First-principles data

Crystal, Space group, Functional, Remark, Result
FeSn(0001)/AlSb(111)B interface, -, r²SCAN+rVV10, -, shortest distance across the interface 2.45 Å; interface dipole Δ -0.443 eV
CGaZr3, Pm-3m, r2SCAN, -, modulus of rigidity (G) 81.7 GPa; Young's modulus E 206 GPa
KSmS2(0001)/trigonal La2O3(0001) heterointerface, -, r²SCAN+rVV10 with HSE06 band edges, 4f levels left out, barrier height for holes going from the film to the substrate 3.20 eV; barrier height for electrons going from the substrate to the film 1.01 eV
"Re(10-11)/AlN(10-10) interface, coincidence cell 2", -, r²SCAN+rVV10, this method failed a lab check: work of separation, work of separation W_sep 3.27 J/m^2
BiI3/MoS2 van der Waals heterostructure, -, r²SCAN+rVV10 with HSE06 band edges, this method failed a lab check: barrier for holes, barrier height for holes going from the bottom layer to the top layer 0.584 eV
MnAl(201)/Si2N2O(100) interface, -, r²SCAN+rVV10, -, shortest distance across the interface 1.79 Å
Sb3Au/a-HfO2 interface, -, r²SCAN with HSE06 band edges, a learned potential made the glass; doubtful, hole Schottky barrier 3.34 eV
TiO2(100) (P42/mnm)/SrS2(100) heterointerface, -, r²SCAN+rVV10 with HSE06 band edges, -, barrier height for holes going from the film to the substrate -2.70 eV; barrier height for electrons going from the substrate to the film -1.70 eV